cubic molybdenum (Mo) (space group Im-3m, No. 229), H_i diffusion, at the highest-energy saddle point for 3D diffusion, H coordinated by 5 Mo by r²SCAN → shortest H-Mo distance 1.77 Å, distance of H from the nearest ideal Mo site 1.65 Å, length of H's hop 1.12 Å